First-principles data

HISS run on As on Ga's site near the interface of Al2O3 on As-terminated In0.5Ga0.5As(001), depth 8.3 Å in the In₀.₅Ga₀.₅As, upper As-terminated (001) face against Al₂O₃, interface 1 (remark: one site in one model; the same calculation in HSE06 missed its lab check) finished: transition level above valence band of In0.5Ga0.5As (+2/+1) = 0.38 eV, transition level above valence band of In0.5Ga0.5As (+1/0) = 0.64 eV